1. Y<sub>3</sub>C (R-3m, No. 166): revTPSS near-Fermi-level density of states (DOS, window half-width ≈ 0.2 eV) 1.156 states/eV per atom, average electron speed at the Fermi level 1.799 10⁵ m/s
2. BiIn<sub>2</sub>Au<sub>2</sub> (P-3m1, No. 164): DFT (PBEsol) (remark: doubtful: the k-mesh, or the interpolation on it, may be too coarse) near-Fermi-level density of states (DOS, window half-width ≈ 0.2 eV) 0.412 states/eV per atom